Simulation summary

Task: estimate the r²SCAN result for CaGe₅Th₄ (space group No. 87).
Answer: modulus of rigidity 30 GPa and E 80 GPa

Q: What does r2SCAN+rVV10 give for BaMoSe₃₂Sn₃₀ (space group No. 1)?
A: The modulus of rigidity is 19 GPa and the E is 46 GPa.

Q: What does r²SCAN give for Co₂RuV (space group No. 63)?
A: The modulus of rigidity is 114 GPa and the E is 290 GPa.

Task: estimate the r2SCAN+rVV10 result for As₂Ga₂Mg₆Se₅ (space group No. 166).
Answer: modulus of rigidity 45 GPa and E 110 GPa

Task: estimate the PBEsol result for Cu₃O₈Ta₂ (space group No. 2).
Answer: modulus of rigidity 51 GPa and E 134 GPa

Q: What does r²SCAN give for BeCd₃O₄ (space group No. 62)?
A: The modulus of rigidity is 29 GPa and the E is 81 GPa.

Q: What does r2SCAN+rVV10 give for GaNi₂Sn (space group No. 4)?
A: The modulus of rigidity is 29 GPa and the E is 82 GPa.

Task: estimate the r²SCAN result for OsSi₂ (osmium disilicide) (space group No. 12).
Answer: modulus of rigidity 148 GPa and E 363 GPa

Task: estimate the r2SCAN+U result for CuReO₄ (copper(I) perrhenate) (space group No. 14).
Answer: modulus of rigidity 20 GPa and E 53 GPa

Task: estimate the r²SCAN result for Ga₂S₂Se₂Zr (space group No. 160).
Answer: modulus of rigidity 17 GPa and E 42 GPa

Task: estimate the r²SCAN result for zinc metagermanate ilmenite.
Answer: modulus of rigidity 63 GPa and E 170 GPa

Task: estimate the r²SCAN result for BeNNa (space group No. 194).
Answer: modulus of rigidity 87 GPa and E 204 GPa

Q: What does LDA give for AsGeNi₂ (space group No. 187)?
A: The modulus of rigidity is 62 GPa and the E is 165 GPa.

Q: What does r²SCAN give for CuF₈Li₇ (space group No. 225)?
A: The modulus of rigidity is 36 GPa and the E is 93 GPa.

Task: estimate the r²SCAN result for KPtSi (space group P63/mmc).
Answer: modulus of rigidity 9 GPa and E 26 GPa

Q: What does r2SCAN+U give for LiVO₃ (lithium metavanadate) (space group No. 2)?
A: The modulus of rigidity is 21 GPa and the E is 54 GPa.

Q: What does r²SCAN give for Ni3N (space group Cmmm)?
A: The modulus of rigidity is 75 GPa and the E is 201 GPa.

Q: What does r²SCAN give for CsO₈Pd₂Rh₂ (space group No. 84)?
A: The modulus of rigidity is 36 GPa and the E is 100 GPa.

Task: estimate the r²SCAN result for Al₆CaPd (space group No. 123).
Answer: modulus of rigidity 42 GPa and E 108 GPa

Q: What does PBEsol give for LiNNi₂Zr₃ (space group No. 227)?
A: The modulus of rigidity is 69 GPa and the E is 180 GPa.

Q: What does r²SCAN give for Hf₃N₅Sc₂ (space group No. 139)?
A: The modulus of rigidity is 183 GPa and the E is 444 GPa.

Q: What does r2SCAN+rVV10 give for Ac₂BaGeSe₂ (space group No. 59)?
A: The modulus of rigidity is 31 GPa and the E is 77 GPa.

Q: What does r²SCAN give for AlLaO₆Te (space group No. 163)?
A: The modulus of rigidity is 66 GPa and the E is 173 GPa.

Q: What does r²SCAN give for RhSe₃Y₄ (space group No. 65)?
A: The modulus of rigidity is 38 GPa and the E is 96 GPa.